First-principles data

Within DFT (r2SCAN), orthorhombic Cu6 Ga6 Sc1 (Immm) is found to have a nearest neighbours (Cu–Cu) of 2.49 Å, a nearest neighbours (Cu–Ga) of 2.50 Å, a nearest neighbours (Ga–Ga) of 2.59 Å and a nearest neighbours (Sc–Ga) of 2.87 Å.
orthorhombic Ba1 Ga1 Nd1 O4 (P2_12_12_1) was studied in DFT (r2SCAN), where its nearest neighbours (Ga–O) equals 1.84 Å, its nearest neighbours (Nd–O) equals 2.34 Å and its nearest neighbours (Ba–O) equals 2.57 Å.
gibbsite Al(OH)3 (P21/c) was studied in r²SCAN+rVV10, where its nearest neighbours (O–H) equals 0.97 Å and its nearest neighbours (Al–O) equals 1.82 Å.
Mg13Ir3 (R-3c) was studied in DFT (r2SCAN), where its nearest neighbours (Mg–Ir) equals 2.69 Å.
cubic Cu1 Hf1 Ir1 Zr1 (F-43m) was studied in DFT (r2SCAN), where its nearest neighbours (Hf–Cu) equals 2.83 Å, its nearest neighbours (Hf–Ir) equals 2.83 Å and its nearest neighbours (Zr–Ir) equals 2.83 Å.
orthorhombic As1 Ni2 Si1 (Pbca) was studied in DFT (r2SCAN), where its nearest neighbours (Ni–Si) equals 2.28 Å and its nearest neighbours (Ni–As) equals 2.32 Å.
Within r²SCAN+rVV10, tetragonal As2 Sb1 Sn4 (I-42m) is found to have a nearest neighbours (Sn–As) of 2.70 Å and a nearest neighbours (Sn–Sb) of 2.93 Å.
monoclinic Ba1 Br6 Cs3 Rb2 (C2/m) was studied in r²SCAN+rVV10, where its nearest neighbours (Ba–Br) equals 3.26 Å, its nearest neighbours (Rb–Br) equals 3.40 Å and its nearest neighbours (Cs–Br) equals 3.56 Å.
Within DFT (r2SCAN), tetragonal Ga2 Rh3 Zn1 (P4/mmm) is found to have a nearest neighbours (Rh–Ga) of 2.55 Å and a nearest neighbours (Rh–Zn) of 2.62 Å.
rhombohedral Cs1 I6 Pu1 Tl2 (R3) was studied in r²SCAN+U, where its nearest neighbours (Pu–I) equals 3.12 Å, its nearest neighbours (Tl–I) equals 3.44 Å and its nearest neighbours (Cs–I) equals 3.79 Å.
Within r²SCAN+rVV10, monoclinic As2 La6 Se3 Sn1 (C2/m) is found to have a nearest neighbours (La–As) of 3.03 Å, a nearest neighbours (La–Se) of 3.07 Å and a nearest neighbours (La–Sn) of 3.14 Å.
Within r²SCAN+rVV10, tetragonal Ag2 Li1 Nb1 Se4 (P-42m) is found to have a nearest neighbours (Nb–Se) of 2.45 Å, a nearest neighbours (Li–Se) of 2.54 Å and a nearest neighbours (Ag–Se) of 2.62 Å.
orthorhombic Au5 Pd6 Ta1 (Cmmm) was studied in DFT (r2SCAN), where its nearest neighbours (Ta–Pd) equals 2.73 Å and its nearest neighbours (Pd–Au) equals 2.74 Å.
Within r²SCAN+rVV10, Rb2RhCl4F2 (C2/m) is found to have a nearest neighbours (Rh–F) of 1.92 Å, a nearest neighbours (Rh–Cl) of 2.32 Å and a nearest neighbours (Rb–F) of 2.86 Å.
Within DFT (r2SCAN), Na2Li3AuO4 (C2/m) is found to have a nearest neighbours (Li–O) of 1.97 Å, a nearest neighbours (Au–O) of 2.01 Å and a nearest neighbours (Na–O) of 2.26 Å.
Within r²SCAN+U, rhombohedral Fe1 Li2 O6 Os1 (R3) is found to have a nearest neighbours (Os–O) of 1.85 Å, a nearest neighbours (Fe–O) of 1.95 Å and a nearest neighbours (Li–O) of 1.95 Å.
monoclinic As1 C1 Cu1 Na2 O7 (P2_1/m) was studied in DFT (r2SCAN), where its nearest neighbours (C–O) equals 1.24 Å, its nearest neighbours (As–O) equals 1.68 Å, its nearest neighbours (Cu–O) equals 1.97 Å and its nearest neighbours (Na–O) equals 2.27 Å.
Within DFT (r2SCAN), monoclinic Gd4 S12 Si3 (P2_1/c) is found to have a nearest neighbours (Si–S) of 2.07 Å and a nearest neighbours (Gd–S) of 2.73 Å.
Within r²SCAN+rVV10, tetragonal Cl4 Cu1 Rb2 (P4/mmm) is found to have a nearest neighbours (Cu–Cl) of 2.27 Å and a nearest neighbours (Rb–Cl) of 3.33 Å.
cubic Fe1 Ni1 Si1 V1 (F-43m) was studied in DFT (r2SCAN), where its nearest neighbours (Fe–Si) equals 2.45 Å and its nearest neighbours (V–Ni) equals 2.45 Å.
Within r²SCAN+rVV10, monoclinic Ag1 Cl5 K1 Zn1 (C2/c) is found to have a nearest neighbours (Zn–Cl) of 2.23 Å, a nearest neighbours (Ag–Cl) of 2.40 Å and a nearest neighbours (K–Cl) of 3.08 Å.
Within DFT (r2SCAN), trigonal Ba3 Lu2 O9 Os1 (P-3m1) is found to have a nearest neighbours (Os–O) of 1.93 Å, a nearest neighbours (Lu–O) of 2.11 Å and a nearest neighbours (Ba–O) of 2.89 Å.
Within DFT (r2SCAN), tetragonal Ag1 Au4 Y5 (P4/mmm) is found to have a nearest neighbours (Y–Au) of 3.07 Å and a nearest neighbours (Y–Ag) of 3.15 Å.
Within DFT (r2SCAN), tetragonal Dy2 Pb1 Pd2 (P4/mbm) is found to have a nearest neighbours (Pd–Pd) of 2.77 Å, a nearest neighbours (Dy–Pd) of 2.88 Å and a nearest neighbours (Pd–Pb) of 3.09 Å.